hexagonal AuGe2In3Sr3 in No. 189 | PET-OMAD-S (machine-learned potential) | elastic constant C44: 41.50 GPa | Poisson's ratio (Hill average): 0.223 | longitudinal speed of sound in a polycrystal: 3.638 km/s | transverse speed of sound in a polycrystal: 2.172 km/s | elastic Debye temperature: 243.8 K
tetragonal FeMoNiRh in No. 119 | PET-OMat-S (machine-learned potential) | elastic constant C44: 128.4 GPa | Poisson's ratio (Hill average): 0.297 | longitudinal speed of sound in a polycrystal: 5.788 km/s | transverse speed of sound in a polycrystal: 3.110 km/s | elastic Debye temperature: 439.6 K